DFT-HSE06 predicts that a substitutional vanadium impurity at the W site in trigonal MoWSe2Te2 (space group No. 164) (1 out of 6) (remark: doubtful) has a net spin moment of the cell of 0.500 μB and a largest spin moment on one atom of 0.973 μB.
DFT-r2SCAN gives Te substituting for I (site 2 of 2) in Cs4AgI3 (space group Cmmm) (1 in 12) a net spin moment of the cell of 1 μB.
DFT-r2SCAN predicts that a neutral native Mn interstitial in tetragonal MnK3H5 (space group No. 140) (36-atom host supercell) (remark: not the ground state) has a net spin moment of the cell of 21 μB and a largest spin moment on one atom of 3.652 μB.
r2SCAN+D3(BJ)-ATM gives a substitutional Al impurity at the Mg site in orthorhombic VMgO3 (space group No. 63) (1 out of 6) a net spin moment of the cell of 7 μB and a largest spin moment on one atom of 1.416 μB.